Simulation summary

Formula; Space group; Case; Functional; Remark; Result; measured
NbWMo2Se8; P-6m2; -; r²SCAN+rVV10; -; "lattice constant a 3.346 Å; lattice constant c 26.09 Å"; -
BaSrZr₂O₆; Imm2, orthorhombic; -; DFT (PBEsol); doubtful; "lattice constant a 5.858 Å; lattice constant b 8.238 Å; lattice constant c 5.875 Å"; -
InAlPAs; R3m, rhombohedral; Si replacing P, +3% biaxial strain in the (0001) plane (indexed on the ordered cell), 1 in 7; DFT (PBEsol); -; "lattice constant a 4.195 Å; lattice constant c 19.81 Å; mean distance from the doped site to its 4 nearest neighbours 2.531 Å; change in volume per atom 0.372 %"; -
carbon; Fd3̄m, cubic; Al on a lattice site, substituted fraction x = 1/54; DFT (r2SCAN); -; "lattice constant a 3.603 Å; mean distance from the doped site to its 4 nearest neighbours 1.780 Å; change in volume per atom 3.411 %"; -
In₂AlN₃; Cmc2₁, orthorhombic; -; DFT (PBE); -; "lattice constant a 10.29 Å; lattice constant b 5.924 Å; lattice constant c 5.500 Å; density 5.914 g/cm³; mean distance to the nearest neighbour 1.998 Å; shortest distance between two atoms 1.905 Å"; -
CuCrS2; R3m; Zn substituting for Cr, 1 in 7; DFT (PBEsol); -; "lattice constant a 3.500 Å; lattice constant c 17.89 Å; mean distance from the doped site to its 7 nearest neighbours 2.567 Å; change in volume per atom 0.936 %"; -
tetragonal copper cadmium germanium selenide; -; -; DFT (PBEsol); -; "lattice constant a 5.745 Å; lattice constant c 11.01 Å"; a = 5.747 Å (α, stannite type)
PbCdSe2; R-3m; Bi substituting for Pb, 1 in 7; DFT (PBEsol); -; "lattice constant a 4.152 Å; lattice constant c 20.27 Å; mean distance from the doped site to its 6 nearest neighbours 2.964 Å; change in volume per atom -0.120 %"; -
SrCaCu2Sb2; P-3m1; Pt substituting for Cu, 1 in 8; DFT (PBE); -; "lattice constant a 4.503 Å; lattice constant c 8.653 Å; mean distance from the doped site to its 3 nearest neighbours 2.663 Å; change in volume per atom 0.712 %"; -
KBBF (KBe2BO3F2); R32; Ge substituting for B, 1 in 4; DFT (PBE); -; "lattice constant a 4.529 Å; lattice constant c 19.52 Å; mean distance from the doped site to its 3 nearest neighbours 1.782 Å; change in volume per atom 3.343 %"; -
SnSi₂; P3m1, trigonal; Sb replacing Sn (site 1 of 4), substituted fraction x = 1/12; DFT (r2SCAN); -; "lattice constant a 4.101 Å; lattice constant c 20.34 Å; mean distance from the doped site to its 4 nearest neighbours 2.601 Å; change in volume per atom 0.052 %"; -
BST50; Pmm2, orthorhombic; -; DFT (PBEsol); -; "lattice constant a 3.923 Å; lattice constant b 7.842 Å; lattice constant c 3.970 Å"; -